First-principles data

With optB88-vdW, we obtain for the (11-20) surface of Co3AgCu2 (P3m1) (5.1 Å film) a net magnetic moment of 0.85 μB per atom.

With DFT (r2SCAN), we obtain for the (11-20) surface of In3GaPSb3 (R3m) (8.8 Å film) a surface energy of 0.44 J/m².

Calculations on Mn substituting for Ti in TiSi2 (P3212) (1 in 9) with rev-vdW-DF2 yield a density of states within about 0.4 eV of the Fermi level of 0.400 states/eV per atom.

Calculations on a (100)-oriented surface of HfCoGe (Pnma) (t$_{film}$ = 6.4 Å) with DFT (PBEsol) yield a surface energy of 2.37 J/m².

Calculations on In$_2$Ga$_3$P$_4$As (Cm) with r2SCAN+SOC yield a hole mass (harmonic mean over directions) of 0.193 m_e.

With DFT (r2SCAN), we obtain for the (100) surface of MnCoSn4 (I422) (9.6 Å film) (remark: doubtful) a work function of 4.27 eV.

With SOGGA, we obtain for the (110) surface of La3NPBi (P21/m) (7.7 Å film) an electron affinity of 2.86 eV.

Calculations on Au3Cu2Ge (P4/mmm) with DFT (r2SCAN) yield a lattice constant a of 3.115 Å and a lattice constant c of 9.715 Å.